Calculated properties

Within r2SCAN+rVV10, Bi2GaAlO8 in Immm, orthorhombic is found to have an energy of mixing ΔE_mix (reference states: GaBiO4 and AlBiO4, both in space group Cmmm) of 1.541 meV atom⁻¹.